At the DFT-r2SCAN level, a neutral B vacancy (V_{B}) in β-tungsten monoboride (supercell size: 28 atoms) shows a density of states within about 0.4 eV of the Fermi level of 0.357 states/eV per atom.
At the DFT-PBEsol level, the (110) surface of Cd2V2O7 (C2/m) (10.9 Å film) shows a surface energy of 0.45 J/m².